When Na₂RbBiI₆ (sodium rubidium bismuth iodide) [Fm3̄m, cubic] is calculated with SevenNet-0 (machine-learned potential) (remark: without LO-TO splitting), the ω_max(Γ) is 128 cm-1.
When nickel disilicide [Fm3̄m, cubic] (-2.4% uniaxial deformation along [001]) is calculated with PBEsol (remark: without LO-TO splitting), the ω_max(Γ) is 359 cm-1.
We ran PET-OMat-S (machine-learned potential) on BrClIn₂ [R3̄m, rhombohedral] (remark: without LO-TO splitting) and found that its ω_max(Γ) is 112 cm-1.
We ran PBE on YScAlN₃ (yttrium scandium aluminum nitride) [Imm2, orthorhombic] (remark: without LO-TO splitting) and found that its ω_max(Γ) is 593 cm-1.